DFT results

We ran DFT (r2SCAN) on the Mg(Si)-Mg(Si) associate in alpha-quartz SiO2 [P3_221] (charge 0) and found that its O Bader charge (one atom, 2.0 Å from the defect center) is -1.61 e, its q_Bader(O) for one atom 2.1 Å from the defect center (lower of 2 distinct values at this distance) is -1.61 e, its net Bader charge of one oxygen atom located 2.1 Å from the center of the defect, for the higher-valued of 2 kinds of site there is -0.86 e, its q_Bader(O) for one atom 2.5 Å from the defect center (lower of 2 distinct values at this distance) is -1.57 e, its net Bader charge of one oxygen atom located 2.5 Å from the center of the defect, for the higher-valued of 2 kinds of site there is -0.07 e and its O Bader charge (one atom, 2.7 Å from the defect center) is -1.59 e. We ran DFT (r2SCAN) on Sn on Hf's site in monoclinic HfO2 [P21/c] (charge 0, atom: O with 3 Hf at 2.11 to 2.20 Å and 1 Sn at 2.39 Å, 2.4 Å from the defect) and found that its ground-state q_Bader(O) is -1.34 e and its change in O Bader charge relative to the perfect crystal is 0.01 e. When the H(i)-V(Ga) associate in monoclinic ZnGaInO4 [P2/m] (Ga and Zn ordered in rows, charge -2) is calculated with DFT (r2SCAN), the O Bader charge (one atom, 1.4 Å from the defect center) is -1.32 e, the O Bader charge (one atom, 2.0 Å from the defect center) is -1.25 e, the average net Bader charge of 2 oxygen atoms at a distance of 2.4 Å from the defect centre is -1.27 e, the O Bader charge (one atom, 2.8 Å from the defect center) is -1.29 e, the Ga Bader charge (one atom, 2.9 Å from the defect center) is 1.93 e and the average net Bader charge of 2 zinc atoms at a distance of 2.9 Å from the defect centre is 1.33 e. When the O(i)-C(Al) associate in α-Al2O3 [R-3c] (charge +1) is calculated with DFT (r2SCAN), the O Bader charge (one atom, 3.5 Å from the defect center) is -1.67 e and the Al Bader charge (one atom, 4.0 Å from the defect center) is 2.50 e. We ran r²SCAN on r²SCAN+rVV10 geometries on an O atom (in C4CoO4; bonded to C; O-C 1.15 Å; one of 6 alike) of reacted Co2(CO)8 (split into 2 × C4CoO4 (on Co and Si)) on CoSi2(111) (bare, Si-Co-Si termination) (coverage 0.91 per nm²) (remark: other products may be lower) and found that its Bader atomic charge q(O) in the electronic ground state is -1.16 e, its Bader atomic charge q(O) in the core-hole final state, hole charge counted is -0.72 e, its Bader electron gain ΔN of the adsorbate in response to core ionization (overestimates the transferred charge) is 0.80 and its range (max − min) of O 1s shifts over like atoms in the initial-state approximation is 0.48 eV. When the H(i) defect in cuprite Cu2O (charge +1) is calculated with DFT (r2SCAN), the O Bader charge (one atom, 3.1 Å from the defect center) is -1.10 e, the Cu Bader charge (one atom, 3.1 Å from the defect center) is 0.56 e, the average net Bader charge of 2 copper atoms at a distance of 3.2 Å from the defect centre is 0.55 e, the average net Bader charge of 2 copper atoms at a distance of 3.5 Å from the defect centre is 0.56 e, the Cu Bader charge (one atom, 3.9 Å from the defect center) is 0.55 e and the Cu Bader charge (one atom, 4.9 Å from the defect center) is 0.55 e. When the Zn(In)-F(O) associate in c-In2O3 (charge 0, on the In site with 6 O at 2.13 to 2.23 Å, atom: O with 1 Zn at 2.04 Å and 3 In at 2.16 to 2.20 Å, 2.0 Å from the defect) is calculated with DFT (r2SCAN), the ground-state q_Bader(O) is -1.28 e and the change in O Bader charge relative to the perfect crystal is 0.01 e.